[harmonic transition-state theory on rev-vdW-DF2] CH3CH2OH* → CH3CHOH* + H* on Cp-precovered Rh(111) (1.9 Cp/nm²), periodic surface cell of 1.57 square nanometres (remark: this method missed its lab check on clean surfaces' barriers): decadic logarithm of the forward rate coefficient in s⁻¹ at 200 °C = 8.0, decadic logarithm of the forward rate coefficient in s⁻¹ at 300 °C = 8.9, decadic logarithm of the forward rate coefficient in s⁻¹ at 400 °C = 9.5, log10(k_rev/s⁻¹) at 300 °C, per site at unit coverages = 7.3
[HSE06 hybrid DFT] extra O atom at an interstitial site near the amorphous Al2O3/amorphous InGaZn4O7 interface, 5.7 Å from interface 1 in a-InGaZn4O7, coordinated by 1 Ga and 2 Zn in the +1 charge state and by 3 Ga in the -2 charge state (remark: one site in one model; the defect moves or rebonds away from this site; its depth differs with its charge): total spin magnetisation in charge state -2 = 0.00 μ_B, nearest-neighbour distance of the O atom (O–Ga), q = -2 = 1.852 Å, q_IAO(O), charge state -2 = -0.78 e
[HSE06 (partly with r²SCAN force constants) + T-matrix] 4H-SiC, Au_{C}, polytype 4H, h site of the C sublattice, defect charge +3 (remark: not checked against measurements; the defect's scattering is probably a little low; a charged defect's resonance can depend on the cell's size; from a small supercell, whose images affect the defect strongly): ν_res, lowest resonant scattering frequency of phonons, sharp or broad, from phase shifts = 2.1 THz
[DD-PBE0] interstitial oxygen in amorphous InGaZnO4 quenched at 3 K/ps, at a site where it rests at charge 0 as a peroxide ion, with O bonded to In at 2.19 Å, In at 2.22 Å, Zn at 2.26 Å, and O bonded to Ga at 2.10 Å, Zn at 2.11 Å, Fermi level at the conduction band minimum, against ½O2 (remark: a learned potential made the glass; not checked against measurements, and a related check on crystals missed; one site in one model): E^f (q = -2) = -2.24 eV